{"formula": "amorphous SiO2 surface bearing 4.1 OH groups per nm²", "case": "reaction O-H* + RuO4 → O-RuO3(OH)* at a full inhibitor layer of 1,2,4-triazole (bound by triazole + OH* → C2H2N3* + H2O; 3.4 per nm²), less one molecule per cell,, 1.45 nm² surface unit cell", "xc": "optB88-vdW//r²SCAN+rVV10", "remark": "not checked against measurements; one patch of a glass that a learned potential made; the slab has a lower form", "E_TS relative to the separated reactants [eV]": 0.74, "energy barrier with respect to the adsorbed state [eV]": 1.32, "ΔE_TS = E_TS(with inhibitor) − E_TS(without inhibitor), best site on each surface [eV]": 0.21, "energy change of reaction from isolated reactants to adsorbed products [eV]": 0.64}